DFT results

Q: What does r²SCAN+rVV10 give for C16H15FN2O4 (space group No. 2)?
A: The nearest-neighbour H–N distance is 1.01 Å, the nearest-neighbour C–H distance is 1.08 Å, the nearest-neighbour C–N distance is 1.16 Å, the nearest-neighbour C–O distance is 1.20 Å, the nearest-neighbour C–F distance is 1.35 Å and the minimum C–C interatomic distance is 1.38 Å.

Task: estimate the r2SCAN meta-GGA result for LaZnTl (space group P63/mmc).
Answer: E_f -0.46 eV atom⁻¹

Task: estimate the r²SCAN+rVV10 result for C24H30Fe4O14 (space group No. 2).
Answer: C11 59.2 GPa, C12 12.4 GPa, C13 20.1 GPa, C22 55.1 GPa, C23 19.4 GPa and C33 64.9 GPa

Task: estimate the HSE06 hybrid DFT result for Sr3CoTaO7 (strontium cobalt tantalum oxide) (space group No. 41).
Answer: maximum magnitude of the atomic-sphere moment μ(Co) 2.94 μB and maximum magnitude of the atomic-sphere moment μ(O) 0.14 μB

Q: What does r2SCAN meta-GGA give for the Ba-Ir-In compound BaIr2In8 (space group No. 12)?
A: The per-atom electron population of the occupied Ba(5p) states is 5.9, the centre of gravity of the occupied Ba 5p states with respect to the Fermi energy is -14.15 eV, the per-atom electron population of the occupied Ir(5d) states is 8.1, the centre of gravity of the occupied Ir 5d states with respect to the Fermi energy is -2.73 eV, the per-atom electron population of the occupied In(5s) states is 1.2 and the centre of gravity of the occupied In 5s states with respect to the Fermi energy is -5.66 eV.

Task: estimate the r2SCAN meta-GGA result for SrAu4Al4 (space group I4/m).
Answer: volume 20.7 Å3/atom

Q: What does r²SCAN+rVV10 shifted to the HSE06 gap give for Tl3Tm2BiSe6 (thallium thulium bismuth selenide) (space group No. 12)?
A: The long-wavelength refractive index is 3.07, the electronic dielectric constant is 9.40, the n(589 nm) is 3.66, the zero-frequency electronic birefringence Δn(0) is 0.102, the birefringence at 589 nm is 0.200 and the direct optical absorption onset E_onset at 1 μm⁻¹ is 2.11 eV.

Q: What does r2SCAN meta-GGA give for the Tm-Ru compound Tm5Ru2 (space group No. 15)?
A: The reflectance (λ = 450 nm) is 54 %, the reflectance (λ = 550 nm) is 53 %, the reflectance (λ = 633 nm) is 52 % and the reflectance (λ = 650 nm) is 53 %.